Formula  Space group  System  Functional  Remark  Result
polar Pca2₁ phase of Hf0.5Zr0.5O2 with 3.12 cat.% Mn and compensating vacancies on 1.56% of O sites  -  at zero stress, single quasirandom Zr16Hf15MnO63 supercell without domain walls, tensor axes: 1 long axis, 3 along P (P = 0 in fluorite)  r²SCAN  not checked against measurements  piezoelectric charge coefficient (d33) -1.4 pm/V; piezoelectric charge coefficient (d31) -3.4 pm/V; piezoelectric charge coefficient (d32) -2.5 pm/V; piezoelectric charge coefficient (d15) -3.3 pm/V; piezoelectric charge coefficient (d24) 7.8 pm/V; thin-film piezoelectric coefficient d33,f along c, substrate-clamped -3.11 pm/V
the gas-phase dissociation InH3(NH3) → InH3 + NH3  -  -  CCSD(T)//ωB97X-D3(BJ)  not checked against measurements  energy required to break the bond at T = 0 K 0.73 eV
pristine Ru(0001)  -  reaction Ru(dmbd)(CO)3 → C9H9O3Ru* + H* (by C-H scission; Ru(dmbd)(CO)3 = tricarbonyl(2,3-dimethylbutadiene)ruthenium) at a full inhibitor layer of butanal (bound by butanal → C4H7O* + ½ H2; 3.8 per nm²), less one molecule per cell,, in-plane cell area 1.57 nm², pressure of the gas 10 Pa  transition-state theory on r2SCAN+rVV10  not checked against measurements; with estimated vibrations  log10 of the frequency factor for reaction of the adsorbed molecule in s⁻¹ at 250 °C 13.1; log10 of the rate constant from the adsorbed state in s⁻¹ at 250 °C 1.6
amorphous In-Ga oxide (In:Ga = 1:5)  -  O atom (neighbours Ga at 1.84 Å (which has 3 O), Ga at 1.88 Å (4 O), In at 2.20 Å (5 O); 2.05 Å from the defect) at an O vacancy (charge +1; the missing O was bonded to 1 In and 2 Ga; nearest metals Ga at 1.5 Å, Ga at 2.0 Å, In at 2.5 Å, Ga at 3.3 Å and Ga at 3.6 Å)  HSE06 on r2SCAN geometries  not checked against measurements; a learned potential made the glass; this form is never the stable one in HSE06  one-third of the trace of the ¹⁷O hyperfine tensor -59.1 MHz; ¹⁷O hyperfine principal value (smallest in magnitude) -43.7 MHz; intermediate-magnitude ¹⁷O A-tensor principal component -44.7 MHz; largest-magnitude ¹⁷O A-tensor principal component -88.9 MHz
amorphous InGaZnO4 (cooled at 270 K/ps)  -  O atom (bonded to 4 Zn; 3.75 Å from the defect) at an O vacancy holding two H (charge 0; as two H on metals; the missing O was bonded to 1 In, 1 Ga and 2 Zn; nearest metals Ga at 1.9 Å, Zn at 2.1 Å, Zn at 3.1 Å, In at 3.3 Å and In at 3.4 Å)  HSE06 on r2SCAN geometries  such values missed their lab check; a learned potential made the glass; includes a lasting rearrangement of the glass  C_Q(¹⁷O) -2.30 MHz
Nb(N(CH3)2)3 adsorbed on the Si-terminated NbSi2(10-12) surface  -  -  rev-vdW-DF2  -  Bader charge on the adsorbate (net) -0.44 e; work-function difference between the surface with and without the adsorbate, one adsorbate per 2.05 nm² -0.93 eV; highest-frequency harmonic mode of the adsorbate 3019 cm^-1
single Pb atom on freestanding 1H-MoS2 monolayer with one S vacancy in the top S layer  -  -  r2SCAN+rVV10  not checked against measurements; assumes that the spin changes freely  through-layer migration barrier for an atom landing on the upper face, relative to its landing site 7.94 eV; E_b(bottom→top) through the sheet, referenced to the landing site 6.10 eV
amorphous Al2O3 with 7.2 OH/nm²  -  reaction OH* + EtSH → SEt* + H2O (EtSH = ethanethiol), in-plane cell area 1.11 nm², pressure of the gas 10 Pa  transition-state theory on optB88-vdW//r2SCAN+rVV10  r2SCAN+rVV10 missed its lab check on sticking probabilities; an unconfirmed saddle; one patch of a glass that a learned potential made; other bonds change too; the slab has a lower form; with estimated vibrations  log10 of the rate constant from the adsorbed state in s⁻¹ at 250 °C 4.9
single Y atom on freestanding 1H-MoSe2 monolayer with one Se vacancy in the top Se layer  -  -  HSE06+rVV10 on r2SCAN+rVV10 geometries  the same calculation in r2SCAN+rVV10 missed its lab check  E_bind at the most favourable binding site, free-atom reference, positive when bound 6.17 eV; transition-state energy relative to the isolated atom, for passage through the sheet -1.54 eV; energy change from an adatom on the pristine sheet to the most stable site -4.10 eV; transition-state energy for passing through the sheet, relative to an adatom on the pristine sheet 0.54 eV
amorphous indium gallium oxide with an atomic In:Ga ratio of 1:1  -  metal atom (of those within 4 Å) whose 1s level changes most at an O vacancy (charge +2)  r2SCAN ΔSCF  not checked against measurements; a learned potential made the glass; some sites include a lasting rearrangement of the glass  1-standard-deviation spread of the Ga 2p XPS chemical shift over the 6 sites at which that atom is gallium 0.49 eV; 1-standard-deviation spread of the In 3d XPS chemical shift over the 10 sites at which that atom is indium 0.52 eV
intralayer B interstitial in free-standing monolayer 2H-MoTe2  -  -  r2SCAN+rVV10  -  stable charge state at midgap Fermi level 0.00 e
gas-phase dissociative ionization e⁻ + MoEt → Mo + C2H5⁺ + 2 e⁻  -  -  CCSD(T)//ωB97X-D3(BJ)  not checked against measurements  0 K thermochemical limit for the reaction 9.95 eV
a-Si3N4 with 4.3 NH2/nm² and 4.3 NH/nm²  -  reaction [C3H6Cl2Si]H* + RuO4 → [C3H6Cl2Si]ORuO2(OH)* at a full inhibitor layer of trichloro(propyl)silane (bound by Si(nPr)Cl3 + H* → SiC3H7Cl2* + HCl; 2.6 per nm²), lateral cell area: 1.16 nm²  optB88-vdW//r2SCAN+rVV10  not checked against measurements; its edge-sharing tetrahedra may be unusually reactive; one patch of a glass that a learned potential made; the slab has a lower form  transition-state energy relative to the separated reactants 0.66 eV; activation energy from the adsorbed state 1.19 eV; reaction energy before product desorption, relative to the separated reactants -0.77 eV
a bilayer of H-MoSTe (S-Mo-Te from the bottom) on MoSe2 in AbA AcA stacking  -  sites lettered from the bottom, anions in capitals, strained to a common lattice  HSE06-D3(BJ) on r2SCAN+rVV10 geometries  not checked against measurements; sensitive to the layer spacing, which this method didn't relax  total energy minus that of the AbA BaB stacking sequence 125.96 meV per unit cell
Hf4Al3  P6/mmm  r2SCAN structure  PBEsol + Boltzmann transport with a constant relaxation time  the same calculation in r2SCAN missed its lab check on Hall coefficients for a constant mean free path; the mean Hall coefficient's sign depends on the scattering that is assumed; so anisotropic that a polycrystal's value can lie far from the mean  ordinary low-field Hall coefficient R_H for B ∥ a at 295 K (negative for electrons) 2.62 ×10⁻¹⁰ m³/C; R_H (ordinary, B → 0, B ∥ c, T = 295 K, negative if electron-like) 1.82 ×10⁻¹⁰ m³/C; low-field ordinary Hall constant at 295 K, averaged over field directions (positive if hole-like) 2.35 ×10⁻¹⁰ m³/C
elementary step SiF3I* → SiF3* + I* on Si-terminated MoSi2(10-11) (hexagonal phase)  -  -  harmonic transition-state theory on r2SCAN+rVV10//rev-vdW-DF2  the same calculation in rev-vdW-DF2 missed its lab check on barriers; the surface itself rearranges  log10(k_rev/s⁻¹) at 300 °C, per site at unit coverages -2.8
NaCl-type LaSe  -  crystal structure from r2SCAN  r2SCAN + spin-orbit coupling + Boltzmann transport with a constant mean free path  the same calculation in r2SCAN missed its lab check; without dispersion, so weakly bound layers or chains may lie too far apart  effective carrier density derived from the magnitude of the averaged Hall coefficient at 295 K 2.19 ×10²² cm⁻³; ratio of Hall mobility to mean free path (in nm) at 295 K 2.31 cm² V⁻¹ s⁻¹
gaseous Rh(O2CH)⁺  -  doublet, cation of: (formato)rhodium  ωB97X-D3(BJ)  -  zero-point energy 0.653 eV; smallest harmonic wavenumber 350 cm^-1; max. harmonic vib. freq. 3186 cm^-1
gas-phase dissociative electron attachment e⁻ + WO2H(OiPr) → WO2H + OiPr⁻  -  -  r2SCAN-D4//ωB97X-D3(BJ)  not checked against measurements  0 K thermochemical limit for the reaction 3.38 eV
the gas-phase reaction B(NMe2)2(OH) → B(NMe2)(OH) + NMe2  -  -  a collision-limit estimate on CCSD(T)//PBE0-D3(BJ)  not checked against measurements  log10 k_∞ (s⁻¹), upper bound, 200 °C -30.5; log10 k_∞ (s⁻¹), upper bound, 300 °C -21.7; log10 k_∞ (s⁻¹), upper bound, 400 °C -15.5
cubic diamond (C)  -  native C interstitial, charge +1, spin 1/2, about D2 symmetry, nucleus: C with 4 C at 1.50 to 1.55 Å, 3.53 Å from the atom with the most spin, mean of 4 alike  DD-PBE0 on HSE06 geometries  -  isotropic ¹³C hyperfine coupling constant 9.64 MHz; dipolar ¹³C hyperfine coupling constant T (A∥ = a_iso + 2T) 1.20 MHz; Voronoi atomic spin population ρ 0.009 electrons
a-Si:H with 10 at.% H (H12Si108 model)  -  one NH3 molecule, lowest-energy site in one cell, centered 2.64 Å from the nearest atom of the pristine glass, shortest H–H contact 1.87 Å  r2SCAN on r2SCAN+rVV10 geometries  not checked against measurements; a learned potential made the glass; bonds of the glass change; counted from a lower form of the glass  gas insertion energy E_ins (w.r.t. the free gas, negative for binding) -1.03 eV
hydroxylated monoclinic HfO2(-111), with 2.3 terminal OH and 2.3 bridging OH per nm²  -  Hf atom (bonded to 3 N and 5 C) of intact adsorbed HfCp(NMe2)3, coverage 0.76 per nm²  PBEsol ΔSCF on r2SCAN+rVV10 geometries  not checked against measurements; less sure for a transition metal in a compound  Hf 4f7/2 core-level shift relative to Hf bonded to 3 N and 5 C in gas-phase HfCp(NMe2)3 0.73 eV
elementary step CH2CHCH2O* + * → CH2CHCHO* + H* on Rh(111)  -  -  RPBE//rev-vdW-DF2  -  E_TS − E_IS, with the adsorbed reactant as initial state 0.27 eV